compound; system; theory; remark; ⁷⁵As isotropic hyperfine coupling constant a_iso [MHz]; axial component T of the As-75 hyperfine tensor (A∥ = a_iso + 2T) [MHz]
ZB GaAs; tin–vacancy defect pair (Sn_Ga–V_As), charge +1, spin 1/2, about Cs symmetry, nucleus: As with 3 Ga at 2.44 to 2.46 Å and 1 Sn at 2.73 Å, 5.99 Å from the atom with the most spin; r²SCAN on HSE06 geometries; "this charge is never the stable one; the isotropic part lacks core polarization; in a test radical the isotropic part was over 25% off the all-electron value"; 259; 25.6